Calculated properties

Q: What does WC give for a neutral Sn vacancy (site 3 of 3) in La₂Pd₃InSn₄ (P4̄m2, no. 115) (30-atom supercell, elemental reference states) (remark: doubtful: it includes the strain energy of another functional's geometry)?
A: The formation enthalpy is 1.22 eV.

Task: estimate the HSE06 result for a neutral F vacancy (site 1 of 3) in a sheet of Ge₂SnF₈ (33-atom supercell, elemental reference states).
Answer: formation enthalpy 4.24 eV